Simulation summary

rev-vdW-DF2 predicts that Si in place of one Al atom in the top plane of the Al-terminated Al3Ta(110) surface has a Si z-coordinate relative to the top atoms of the clean slab (positive towards vacuum) of -0.17 Å, a shift of Si from its lattice site of 0.17 Å, a Si–Al nearest-neighbour distance of 2.52 Å, a Si–Ta nearest-neighbour distance of 2.73 Å, an atoms-in-molecules (AIM) charge of silicon of -1.50 e and a maximal displacement magnitude among host atoms of 0.05 Å.

rev-vdW-DF2 predicts that Si in place of one Rh atom 4.0 Å below the Rh(110) surface has a Si z-coordinate relative to the top atoms of the clean slab (positive towards vacuum) of -3.94 Å, a shift of Si from its lattice site of 0.01 Å, a Si–Rh nearest-neighbour distance of 2.63 Å, an atoms-in-molecules (AIM) charge of silicon of 0.71 e and a maximal displacement magnitude among host atoms of 0.10 Å.

rev-vdW-DF2 predicts that Si in place of one Ir atom 4.6 Å below the stepped Ir(211) surface has a Si z-coordinate relative to the top atoms of the clean slab (positive towards vacuum) of -4.61 Å, a shift of Si from its lattice site of 0.02 Å, a Si–Ir nearest-neighbour distance of 2.67 Å, an atoms-in-molecules (AIM) charge of silicon of 0.91 e and a maximal displacement magnitude among host atoms of 0.05 Å.

rev-vdW-DF2 predicts that Si in place of one Ru atom 4.4 Å below the Ru(10-11) surface has a Si z-coordinate relative to the top atoms of the clean slab (positive towards vacuum) of -4.39 Å, a shift of Si from its lattice site of 0.02 Å, a Si–Ru nearest-neighbour distance of 2.64 Å, an atoms-in-molecules (AIM) charge of silicon of 0.39 e and a maximal displacement magnitude among host atoms of 0.03 Å.

rev-vdW-DF2 gives Si in place of one Ti atom 0.6 Å below the Si/Ti-terminated C54-TiSi2(131) surface (axes a < b < c) (remark: metastable, as a structure with a displaced host atom lies lower) a Si z-coordinate relative to the top atoms of the clean slab (positive towards vacuum) of -0.63 Å, a shift of Si from its lattice site of 0.64 Å, an interatomic distance between Si and the closest other Si of 2.41 Å, a Si–Ti nearest-neighbour distance of 2.68 Å, an atoms-in-molecules (AIM) charge of silicon of -0.21 e and a maximal displacement magnitude among host atoms of 0.71 Å.

rev-vdW-DF2 predicts that subsurface interstitial Si under the Mo(111) surface (1.9 Si atoms/nm², most stable site 2.15 to 4.3 Å deep) has a Si z-coordinate relative to the top atoms of the clean slab (positive towards vacuum) of -4.21 Å, a Si–Mo nearest-neighbour distance of 2.20 Å and an atoms-in-molecules (AIM) charge of silicon of -0.09 e.

rev-vdW-DF2 predicts that Si substituting for one Ir atom at a depth of 3.5 Å in Si-terminated IrSi(011) (crystal axes b, a, c in order of increasing length) (remark: a whole plane shifted sideways, so it may depend on the slab's size) has a Si z-coordinate relative to the top atoms of the clean slab (positive towards vacuum) of -3.26 Å, a shift of Si from its lattice site of 0.27 Å, a Si–Ir nearest-neighbour distance of 2.49 Å, an interatomic distance between Si and the closest other Si of 2.52 Å, an atoms-in-molecules (AIM) charge of silicon of 0.61 e and a maximal displacement magnitude among host atoms of 0.50 Å.

rev-vdW-DF2 predicts that an adsorbed Si atom on the Al(111) surface (Si areal density 2.0 nm⁻², minimum-energy site) has a Si z-coordinate relative to the top atoms of the clean slab (positive towards vacuum) of 1.77 Å, a Si–Al nearest-neighbour distance of 2.49 Å and an atoms-in-molecules (AIM) charge of silicon of -1.24 e.

rev-vdW-DF2 predicts that Si in place of one Co atom in the top plane of the Co/Si-terminated CoSi2(110) surface has a Si z-coordinate relative to the top atoms of the clean slab (positive towards vacuum) of 0.32 Å, a shift of Si from its lattice site of 0.32 Å, an interatomic distance between Si and the closest other Si of 2.54 Å, an atoms-in-molecules (AIM) charge of silicon of -0.23 e and a maximal displacement magnitude among host atoms of 0.28 Å.

rev-vdW-DF2 gives Si in place of one Nb atom in the top plane of the Nb(110) surface a Si z-coordinate relative to the top atoms of the clean slab (positive towards vacuum) of -0.17 Å, a shift of Si from its lattice site of 0.17 Å, a Si–Nb nearest-neighbour distance of 2.70 Å, an atoms-in-molecules (AIM) charge of silicon of -0.94 e and a maximal displacement magnitude among host atoms of 0.10 Å.

rev-vdW-DF2 gives Si substituting for one Zr atom at a depth of 4.6 Å in Si-terminated ZrSi2(021) (axes c < a < b) (remark: metastable, as a structure with a displaced host atom lies lower) a Si z-coordinate relative to the top atoms of the clean slab (positive towards vacuum) of -3.96 Å, a shift of Si from its lattice site of 0.76 Å, an interatomic distance between Si and the closest other Si of 2.49 Å, an atoms-in-molecules (AIM) charge of silicon of 0.00 e and a maximal displacement magnitude among host atoms of 0.35 Å.

rev-vdW-DF2 gives Si in place of one Ti atom 5.1 Å below the Si/Ti-terminated Ti5Si3(0001) surface (silicon relaxes away from the ideal site) a Si z-coordinate relative to the top atoms of the clean slab (positive towards vacuum) of -4.27 Å, a shift of Si from its lattice site of 1.47 Å, a Si–Ti nearest-neighbour distance of 2.51 Å, an interatomic distance between Si and the closest other Si of 2.62 Å, an atoms-in-molecules (AIM) charge of silicon of -0.91 e and a maximal displacement magnitude among host atoms of 0.35 Å.